First-principles data

Within HSE06 on r2SCAN geometries, a Ga atom (bonded to 4 O; 3.69 Å from the defect) at an O vacancy (charge 0; the missing O was bonded to 1 In and 2 Zn; nearest metals In at 1.7 Å, Zn at 1.7 Å, Zn at 2.9 Å, Ga at 3.1 Å and Ga at 3.3 Å) in amorphous InGaZnO4 of low density (5.24 g/cm³) (remark: such values missed their lab check; a learned potential made the glass) is found to have a gallium-71 quadrupolar coupling C_Q of 19.9 MHz.